Computed values

r²SCAN + T-matrix and Boltzmann transport run on aluminium nitride (AlN), substitutional barium impurity at the aluminum site (Ba_Al), charge -1, no free-carrier scattering, 1e20 defects/cm³, averaged over directions (remark: this method missed its lab check on dopants that give free carriers; the defect's scattering is probably a little low) finished: lattice thermal conductivity κL at 300 K for a boundary mean free path of 20 nm = 26.6 W/(m K), lattice thermal conductivity κL at 300 K for a boundary mean free path of 100 nm = 51.4 W/(m K), lattice thermal conductivity κL at 300 K for a boundary mean free path of 1000 nm = 72.5 W/(m K)
DFT (PBEsol) run on bare β-Si3N4(0001), band of the N-C stretch of CH3 bonded to N (mixed with the C-C stretch of CH3 bonded to C; skeletal bend at Si bonded to four N; the lower in wavenumber of 2 such; one mode per cell) at the reacting site after the step Hf(NEtMe)4 → Hf(NEtMe)3* + NEtMe*, 1.5 nm² cell (remark: not checked against measurements; the product may have lower forms; rough, from few k-points) finished: infrared intensity per cell, sum of the two in-plane polarizations = 23 km/mol
DFT (r2SCAN) run on zinc-blende SiGe, carbon at an interstitial site (Cᵢ), an ordered alloy, charge +1, C2v symmetry, local vibrational mode: the highest of 4 finished: proportion of the vibrational mode's kinetic energy localised on the carbon of the defect = 0.82, higher of the kinetic energy distribution (KED) fractions for the 2 silicon atoms 1.84 Å from the defect's carbon = 0.09, kinetic energy fraction of the mode localized on the smaller contributor of the 2 Si neighbors at 1.84 Å from the defect C = 0.09, vibration angle of the defect's C atom from a ⟨110⟩ direction = 0 °
r²SCAN+rVV10 run on ZrO₂ (polar orthorhombic, Pca2_1) with Al on 6.25% of cation sites and O-site vacancies of which 1.56% of O sites are compensating and 1.56% uncompensated, stress-free, one quasi-random Zr30Al2O62 cell (remark: not checked against measurements) finished: a-axis lattice constant = 5.246 Å, lattice constant b = 5.037 Å, c lattice parameter = 5.057 Å
PBEsol + Boltzmann transport with a constant mean free path run on Zr₂InC MAX phase, r2SCAN structure (remark: the same calculation in r2SCAN missed its lab check; the mean Hall coefficient's sign depends on the scattering that is assumed; so anisotropic that a polycrystal's value can lie far from the mean) finished: ordinary low-field Hall coefficient RH for B ∥ a at 295 K (negative for electrons) = 1.64 ×10⁻¹⁰ m³/C, ordinary Hall resistivity per unit field ρH/B at 295 K for weak B along c (negative for electron-like conduction) = 4.68 ×10⁻¹⁰ m³/C, orientation-averaged normal Hall coefficient at 295 K (low field, negative for n-type conduction) = 2.65 ×10⁻¹⁰ m³/C
ωB97M-V//r²SCAN+rVV10 run on amorphous SiO₂ with 4.1 OH per 100 Å² of surface, reaction O-[C3H9Si]* + MoO2Cl2 → O-MoOCl2(O[C3H9Si])* at a full inhibitor layer of (dimethylamino)trimethylsilane (bound by SiMe3(NMe2) + H* → SiC3H9* + C2H7N; 2.8 per nm²), 1.45 nm² cell (remark: not checked against measurements; one patch of a glass that a learned potential made; the slab has a lower form) finished: ΔE, separated reactants → adsorbed products = -0.29 eV
transition-state theory on rev-vdW-DF2//r²SCAN+rVV10 run on clean silicon (001) 2×1 surface with SB steps of the rebonded type, reaction SiHCl3(g) → SiCl3* + H* (dissociative adsorption) at the two atoms of the upper terrace's last dimer (bare Si and bare Si), 4.73 nm² cell (remark: r2SCAN+rVV10 missed its lab check on barriers; the steps were kept buckled, though a level form with spins is lower in some methods) finished: log10(rate/s⁻¹) per free site from the gas at 1 Torr, 400 °C = 0.5, log10(rate/s⁻¹) per free site from the gas at 1 Torr, 600 °C = 0.7, log10(rate/s⁻¹) per free site from the gas at 1 Torr, 800 °C = 0.9, log10(rate/s⁻¹) per free site from the gas at 1 Torr, 1000 °C = 1.1, log10(k/s⁻¹) from the adsorbed state at 400 °C = 8.5, log10(k/s⁻¹) from the adsorbed state at 600 °C = 9.3
DFT (r2SCAN) run on diamond-structure Ge (Fd-3m) in which Bi replaces 0.781% of the atoms (N_Bi = 3.4×10²⁰ cm⁻³), periodic array of neutral dopants, at the undoped r2SCAN lattice, conduction band edge taken at L (remark: not checked against measurements) finished: SOC-induced change in EF − E_CBM (undoped host, rigid-band approximation, same electron concentration) = 0.000 eV
DFT-LDA run on magnesium and hafnium co-doped AlN, rocksalt phase, at 8.33% and 8.33% of the cation sites, respectively, stress-free, one quasi-random Al40Mg4Hf4N48 cell (remark: not checked against measurements) finished: a-axis lattice constant = 4.091 Å
r²SCAN+rVV10 run on free-standing (010) slab of polar orthorhombic (Pca21) ZrO₂ with 6 cation layers, polar axis c, with 2 × (O replaced by 2 F) on each face per 27 Å² cell (remark: not checked against measurements; it may have no barrier to the lower form; only metastable; the k-mesh can miss a band edge) finished: electron affinity from the bulk band edge for the surface with the higher vacuum level = 5.36 eV, electron affinity measured from the bulk EC to the lower of the two surface vacuum levels = 3.55 eV
HSE06 ΔSCF on r²SCAN geometries run on amorphous In-Ga-Zn oxide (In:Ga:Zn = 1:1:4), O atom (of those within 4 Å) whose 1s level changes most at interstitial H (charge -1) (remark: not checked against measurements; a learned potential made the glass; without the cell's charged background, about 0.2 eV higher per unit of positive charge; some sites include a lasting rearrangement of the glass; most sites probably have a lower form) finished: O 1s core-level shift (CLS) averaged over 16 sites and referenced to the mean O binding energy in the defect-free film = -0.40 eV, O 1s core-level binding energy shift relative to the O average in the defect-free film (minimum over 16 sites) = -1.09 eV, ΔBE(O 1s) relative to the O mean in the defect-free film (max of 16 sites) = 0.86 eV, average O 1s BE shift for the 3 sites with 1 In and 2 Zn nearest neighbors (vs. the O mean in the defect-free film) = -0.94 eV, average O 1s BE shift for the 3 sites with 1 In and 3 Zn nearest neighbors (vs. the O mean in the defect-free film) = -0.59 eV
ωB97M-V//ωB97X-D3(BJ) run on gaseous RuCl(OH)⁺, cation of: chloro(hydroxo)ruthenium finished: multiplicity of the most stable spin state = 4
r²SCAN+rVV10 run on a free-standing (101) film of 5 cation layers cut from tetragonal (P42/nmc) HfO2, indexed on a 3.6 × 3.6 × 5.2 Å cell, bare (remark: not checked against measurements; it may have no barrier to the lower form; only metastable) finished: effective coordination number in cation layer 1 from the surface, averaged over both faces = 6.2, effective coordination number in cation layer 2 from the surface, averaged over both faces = 7.1, effective coordination number in cation layer 3 from the surface, averaged over both faces = 7.0
ωB97M-V//ωB97X-D3(BJ) run on gaseous WO2(OH), name: hydroxodioxotungsten finished: E(cation, optimized) − E(cation, neutral geometry) = -0.54 eV, E(anion, optimized) − E(anion, neutral geometry) = -0.19 eV
B2GP-PLYP-D3(BJ)//ωB97X-D3(BJ) run on electron-induced dipolar dissociation of gaseous IF₇ into F⁻ and IF₆⁺ (remark: not checked against measurements) finished: thermochemical threshold Eth(0 K) = 8.47 eV
DFT (r2SCAN) run on P-doped (112̄4)[11̄00] symmetric tilt GB in hcp Ru, substituting on the most compressed Ru site, one solute atom per 0.65 nm² (remark: this method missed its lab check) finished: segregation energy ΔE_seg from a bulk Ru substitutional site (negative if bound) = -0.38 eV
DFT (r2SCAN) run on InGaZnO₄ in a low-density amorphous state at 5.24 g/cm³, O atom (bonded to 2 In and 1 Zn; 3.53 Å from the defect) at an O vacancy holding one H (charge -1; as H on metal; the missing O was bonded to 1 In, 1 Ga and 1 Zn; nearest metals Zn at 1.6 Å, Ga at 2.1 Å, In at 2.7 Å, In at 3.6 Å and In at 3.7 Å) (remark: not checked against measurements; a learned potential made the glass; metals trap two of the electrons, and in HSE06 such forms are almost never as stable as charge +1; includes a lasting rearrangement of the glass; without the cell's charged background, about 0.2 eV higher per unit of positive charge; with the core hole its sign may differ) finished: O 1s BE shift (initial state only) vs. mean O BE of the defect-free film = -0.02 eV, initial-state O 1s core-level binding energy shift relative to the same atom in the defect-free structure = -0.30 eV
DFT (r2SCAN) run on non-crystalline In–Ga–Zn oxide with [In]:[Ga]:[Zn] = 10:1:1, In atom (bonded to 5 O; 2.86 Å from the defect) at interstitial H (charge -1; as a hydroxyl; nearest metals Zn at 2.3 Å, Ga at 2.4 Å, In at 2.6 Å, In at 2.6 Å and In at 2.9 Å) (remark: such values missed their lab check, which had only other elements; a learned potential made the glass; it may ionize in a larger cell; metals trap two of the electrons, and in HSE06 such forms are almost never as stable as charge +1; includes a lasting rearrangement of the glass) finished: indium-115 quadrupolar coupling C_Q = 203 MHz, quadrupole asymmetry parameter η = 0.51
r²SCAN+rVV10 run on an O dangling bond (backed by one Al) with F in place of the O near the interface of amorphous Al2O3 on monolayer MoS2, 0.3 Å into the amorphous Al2O3 from interface 2 (remark: one site in one model; includes a wider rearrangement of the stack; not checked against measurements) finished: passivation reaction energy (negative if exothermic) exchanging atoms with F2 molecules and O2 molecules (Fermi level at mid-gap of monolayer MoS2) = -2.95 eV
PBEsol ΔSCF on r²SCAN+rVV10 geometries run on TiN(100) (clean surface), surface Ti atom (bonded to 5 N, and to O of the adsorbate; 0.5 Å above the adsorbate-free surface's top heavy atom) beside reacted N2O (split into N2 (on Ti) and O (on Ti)), coverage 0.86 per nm² (remark: its lab check passed, but had no case like this; other products may be lower) finished: Ti 2p3/2 binding energy shift relative to the substrate peak = 0.23 eV
RPBE//rev-vdW-DF2 run on TiHI₃ on Al-terminated Al₃Ti(110) (remark: the same calculation in rev-vdW-DF2 missed its lab check) finished: formation energy referenced to solid Ti and gas-phase HI and H₂ = -4.66 eV
HSE06 on r²SCAN geometries run on non-crystalline In–Ga–Zn oxide with [In]:[Ga]:[Zn] = 1:3:6, Zn atom (bonded to 4 O; 3.01 Å from the defect) at interstitial H (charge +1; as a hydroxyl; nearest metals Zn at 2.4 Å, Ga at 2.5 Å, Zn at 2.6 Å, Zn at 2.8 Å and Zn at 2.9 Å) (remark: such values missed their lab check; a learned potential made the glass) finished: ⁶⁷Zn quadrupolar coupling constant C_Q = 13.8 MHz
RPBE//rev-vdW-DF2 run on decomposition step of surface-bound cyclic C(CH₂CH₃)CH₂CH₂CH₂CH to cyclic C(CH₂CH₃)CH₂CH₂CHCH plus adsorbed H on Ni(111) (remark: not checked against measurements) finished: energy of reaction with all species adsorbed separately = -0.17 eV
rev-vdW-DF2 on r²SCAN+rVV10 geometries run on hydrogenated amorphous silicon carbon nitride (SiCN:H) with 21 at.% H (model composition Si₄₆N₃₂C₂₆H₂₈), reaction Si-N + NH3 → Si-NH2 + H-N of one molecule with one Si-N bond, at one 1.84 Å bond picked for a low transition state, with the attacked Si bonded to 1 N and 3 C, and the leaving N to 3 Si at angles of 84° and 132° to the bond (remark: barely checked against measurements; the glass is a bond-switching model; this glass's gap and easiest reactions may be those of defects; probably about 0.2 eV too low, to judge by coupled cluster on molecules) finished: transition state energy ETS (referenced to the free gas and pristine glass) = 0.06 eV, reaction barrier measured from the molecule's most stable state beside the bond = 0.27 eV
r²SCAN ΔSCF on r²SCAN+rVV10 geometries run on bare (110)-oriented tungsten surface, C atom (in C6H17N3Si; bonded to 3 H and N; C-N 1.47 Å; one of 4 alike) of reacted SiH(NMe2)3 (split into C6H18N3Si (on W) and H (on W)), coverage 0.88 per nm² (remark: its lab check passed, but had no case like this; other products may be lower) finished: EB(C 1s) (EF = 0, calibrated to one experimental line) = 285.63 eV
PBEsol + Boltzmann transport with a constant mean free path run on monoclinic Pt₅Bi₈I₃ (C2/m), r2SCAN structure, axes b < c < a (remark: the same calculation in r2SCAN missed its lab check; without dispersion, so weakly bound layers or chains may lie too far apart; so anisotropic that a polycrystal's value can lie far from the mean) finished: apparent carrier density 1/(e·abs(⟨RH⟩)) at 295 K = 0.330 ×10²² cm⁻³, Hall mobility μH at 295 K per nanometer of mean free path = 3.80 cm² V⁻¹ s⁻¹
optB88-vdW//rev-vdW-DF2 run on H loss from SiHN(C(CH₃)(NCH(CH₃)₂))(CH(CH₃)₂)* to give SiN(C(CH₃)(NCH(CH₃)₂))(CH(CH₃)₂)* + H* on CoSi₂(110) (Co/Si-terminated) (remark: the same calculation in rev-vdW-DF2 missed its lab check; the saddle has no imaginary mode on a rigid slab; the surface itself rearranges) finished: ETS − EIS, with the adsorbed reactant as initial state = 0.66 eV
LAK on r²SCAN geometries run on amorphous Ga-Zn oxide (Ga:Zn = 1:1), O atom (bonded to 4 Zn; 2.76 Å from the defect) at interstitial H (charge -1; as H on metal; nearest metals Zn at 1.7 Å, Zn at 1.8 Å, Ga at 2.5 Å, Zn at 3.1 Å and Ga at 3.3 Å) (remark: such values missed their lab check; a learned potential made the glass; usually not the lowest form at this charge) finished: ¹⁷O NMR quadrupolar coupling parameter C_Q = 1.04 MHz
r²SCAN ΔSCF on r²SCAN+rVV10 geometries run on NiAl(110) (clean surface), C atom (bonded to 3 H and N; one of 4 alike) of intact adsorbed SiH2(NMe2)2, coverage 1.08 per nm² (remark: its lab check passed, but had no case like this; the hole is probably overscreened in this small cell) finished: EB(C 1s) (EF = 0, calibrated to one experimental line) = 286.16 eV
ωB97M(2)//PBE0-D3(BJ) run on gas-phase reaction GeH3(iPr) → GeH2 + C3H8 (remark: not checked against measurements) finished: 298 K reaction enthalpy = 135.7 kJ/mol
rev-vdW-DF2 run on a 4-layer stack of MoS2 in AbA BcB CaC AcA stacking, sites lettered from the bottom, anions in capitals (remark: not checked against measurements) finished: valence band edge Ev relative to the vacuum above the top surface = -5.584 eV, conduction band minimum relative to the top vacuum level = -4.606 eV
PBEsol on r²SCAN+rVV10 geometries run on Lu-doped anatase TiO₂ with 2 Lu substituting for Ti and 1 oxygen vacancy per 12 formula units, lowest arrangement found, stress-free, space group P1, the ideal anatase cell's axes a ≤ b (remark: this method missed its lab check) finished: ε∞ along a = 5.84, ε^∞_bb = 5.33, ε∞ along c = 5.36